- TiSi7C8 (#156), (0001) plane strained biaxially by -4.5%: PBE0 calculated band gap 1.71 eV
- Sc4AlGaN6 (C2/m): DFT-PBE enthalpy of formation -1.41 eV per atom
- TiZrPb2O6 (#38), (001) plane strained biaxially by +3%: DFT-PBEsol calculated band gap 2.63 eV
- In2S3 (#166): PBE+D3(BJ) (remark: doubtful) average electronic part of the relative permittivity 9.055, n_∞ (orientational average) 3.009 [measured: In2S3 (β, I41/amd): electronic permittivity = 6.5 (300 K, n-type); In2S3 (γ, P-3m1): refractive index = 3.06 (300 K, As-doped)]
- TiZrSe4 (#65): HSE03 calculated E_g (direct) 0.224 eV
- VTiC2 (#166), (11-20) plane strained biaxially by -3%: r2SCAN+rVV10 calculated band gap 0.00 eV
- WCuKCl6 (#216): DFT-PBEsol volume per atom 23.5 Å3/atom
- In4TeSeS2, sheet, +2% uniaxial strain in its plane, at right angles to a shortest lattice vector: DFT (r2SCAN) (remark: doubtful) valence band maximum below the vacuum level 6.11 eV